Simulation summary

Compound	Case	Theory	Remark	Quadrupole coupling C_Q of ¹⁷O [MHz]	Field-gradient asymmetry η
InGaZnO4 in the amorphous phase	O atom (bonded to 1 In, 1 Ga and 1 Zn; 3.94 Å from the defect) at an O vacancy holding two H (charge 0; as two H on metals; the missing O was bonded to 2 In and 1 Ga; nearest metals In at 2.0 Å, Ga at 2.0 Å, In at 2.9 Å, Ga at 3.6 Å and Ga at 3.9 Å)	DFT-r2SCAN	such values missed their lab check; a learned potential made the glass; includes a lasting rearrangement of the glass	4.66	0.58